Simulation summary

- Se₂Te (C2): r2SCAN+D3(BJ) longest Te–neighbour distance in the first coordination sphere 2.604 Å
- marcasite FeTe2 (Pnnm), at 3 GPa: r2SCAN longest Te–neighbour distance in the first coordination sphere 2.541 Å, relative volume change -2.831 %
- SnTe (Pnma): r2SCAN+rVV10 longest Te–neighbour distance in the first coordination sphere 2.984 Å
- Au₄Rb₄SSe₂Te (Imm2): r2SCAN longest Te–neighbour distance in the first coordination sphere 2.591 Å
- Ag₂CdGeSe₃Te (Cm), -0.8% (010) biaxial strain: r2SCAN longest Te–neighbour distance in the first coordination sphere 2.823 Å, lattice strain perpendicular to the (010) planes 0.839 %
- BeCdSeTe (Pmm2), +0.5% uniaxial deformation along [001]: r2SCAN longest Te–neighbour distance in the first coordination sphere 2.468 Å, avg. transverse strain εT -0.189 %
- AsAuTe₄ (C2/m), under 3 GPa: r2SCAN longest Te–neighbour distance in the first coordination sphere 3.228 Å, relative volume change -4.104 %
- Ga2SeTe2 (Imm2), at 8 GPa: r2SCAN longest Te–neighbour distance in the first coordination sphere 2.591 Å, relative volume change -16.55 %
- ordered CaSe₀.₂₅Te₀.₇₅ (Cmmm), +1.5% uniaxial deformation along [010]: r2SCAN longest Te–neighbour distance in the first coordination sphere 3.252 Å, avg. transverse strain εT -0.213 %
- CdMg₂Te₄Zn (Cm), +0.75% uniaxial deformation along [010]: r2SCAN longest Te–neighbour distance in the first coordination sphere 2.839 Å, avg. transverse strain εT -0.240 %
- AgInO₈Te₂ (C2/m), +1.5% (001) biaxial strain: HSE06 longest Te–neighbour distance in the first coordination sphere 1.824 Å, lattice strain perpendicular to the (001) planes -0.978 %
- Hf4S5Te3 (Pm), +0.8% uniaxial strain along [100]: r2SCAN+D3(BJ) longest Te–neighbour distance in the first coordination sphere 2.899 Å, avg. transverse strain εT -0.141 %
- Au₂HgS₃SiTe (Cm), +1.5% (001) biaxial strain: r2SCAN longest Te–neighbour distance in the first coordination sphere 3.005 Å, lattice strain perpendicular to the (001) planes -1.919 %
- GaInTe₃ (Cmc2₁), +1.5% uniaxial deformation along [100]: r2SCAN+D3(BJ) longest Te–neighbour distance in the first coordination sphere 3.042 Å, avg. transverse strain εT -0.521 %
- Hf6TeSe3 (Amm2), +1% biaxial strain in the (001) plane: r2SCAN+D3(BJ) longest Te–neighbour distance in the first coordination sphere 3.092 Å, lattice strain perpendicular to the (001) planes -0.897 %
- BeMg3SeTeS2 (Cm), +0.8% uniaxial strain along [010]: r2SCAN longest Te–neighbour distance in the first coordination sphere 2.791 Å, avg. transverse strain εT -0.259 %
- CoTe₅ (P2/m), under 1 GPa: PBEsol longest Te–neighbour distance in the first coordination sphere 3.184 Å, relative volume change -1.921 %
- Hg4ZnSe2Te3 (Imm2): r2SCAN longest Te–neighbour distance in the first coordination sphere 2.824 Å
- MgS₃Te₂Zn₄ (Imm2), -2% uniaxial deformation along [100]: r2SCAN longest Te–neighbour distance in the first coordination sphere 2.723 Å, avg. transverse strain εT 0.568 %
- GeSeSnTe (P2₁/m), +1% uniaxial deformation along [010]: r2SCAN+rVV10 longest Te–neighbour distance in the first coordination sphere 2.927 Å, avg. transverse strain εT -0.339 %
- MgS₂Te₂Zn₃ (C2), -1.6% uniaxial deformation along [100]: HSE06 longest Te–neighbour distance in the first coordination sphere 2.760 Å, avg. transverse strain εT 0.539 %
- NbS₄Te₂W₂ (Cm), under 4.5 GPa: r2SCAN+D3(BJ) longest Te–neighbour distance in the first coordination sphere 2.700 Å, relative volume change -7.633 %